Computed values

[CHGNet 0.3.0 (machine-learned potential)] Sn₂GeTe₃ [C2/c, #15]: volume = 31 Å³/atom
[r²SCAN] Pt₅NiCu₄ [P4/mmm, #123]: net magnetic moment = 0.2 μB/atom
[GGA-PBEsol] Mn3Ga [Pmm2] (remark: doubtful): energy relative to the P63/mmc structure = 12.45 meV/atom, Poisson's ratio (Hill average) = 0.297, longitudinal speed of sound in a polycrystal = 5.295 km/s, transverse speed of sound in a polycrystal = 2.846 km/s, elastic Debye temperature = 418.2 K
[LDA] In₂AlBN₄ [Pm, #6]: hole mass (harmonic mean over directions) = 0.392 m_e
[GGA-PBEsol] Pt₄Ni₅ [C2/m, #12], spins alternating (010) planes: net magnetic moment = 0.0 μB/atom
[HSE] NiAg₂Mn₂O₆ [R3, #146] (remark: doubtful: it includes the strain energy of another functional's geometry): formation energy = -1.2 eV/atom
[HSE06@PBE] InPbI₃ [Cmcm, #63]: computed smallest direct gap = 2.499 eV
[PET-MAD-S 1.6 (machine-learned potential)] HfAgGe2 [P4/nmm] (remark: without LO-TO splitting): highest zone-center phonon frequency = 202 cm-1
[HSE] PdCd [Pm-3m], on the lattice of PdIn: computed band gap = 0.0 eV
[GGA-PBEsol] high-temperature hexagonal BaAl₂O₄, +2.4% uniaxial strain along [0001], other dimensions held (remark: doubtful): hole mass (harmonic mean over directions) = 1.966 m_e
[PET-MAD-S 1.6 (machine-learned potential)] CuAl₂AsSe₂ [I4̄m2, #119]: shear modulus (Hill average) = 32.18 GPa, Young's modulus (Hill average) = 83.18 GPa, elastic constant C11 = 120.0 GPa, elastic constant C12 = 28.07 GPa, elastic constant C13 = 52.55 GPa, elastic constant C33 = 94.67 GPa
[GGA-PBEsol] Mn₃Fe₂Co₂ [Fmmm, #69], +0.8% uniaxial strain along [001]: density of states within about 0.2 eV of the Fermi level = 1.579 states/eV per atom, spin polarisation near the Fermi level = 9.75 %, largest spin moment on one atom = 2.255 μB, energy relative to the unstrained cell = 0.590 meV/atom, uniaxial stress, positive in tension = 2.425 GPa
[GGA-PBEsol] Hf₃Ti₂In₃ [Immm, #71]: volume = 20 Å³/atom
[AM05] Ti₂FeGa [F4̄3m, #216], on the lattice of Mn2FeGa: density of states within about 0.2 eV of the Fermi level = 1.302 states/eV per atom, mean Fermi velocity = 1.898 10⁵ m/s, spin polarisation near the Fermi level = 5.88 %, largest spin moment on one atom = 0.069 μB
[PBEsol+D3] POI₃ [Pmn2₁, #31], +0.5% uniaxial strain along [001] (remark: doubtful: it relaxed to a cell whose proportions differ from the given one's by over 8%): volume = 32 Å³/atom
[GGA-PBEsol] Au₃Al [I4/mmm, #139] (remark: doubtful: two programs disagree under PBEsol): reflectance at 589 nm = 66.74 %, extinction coefficient at 589 nm = 3.929, refractive index at 193 nm = 1.732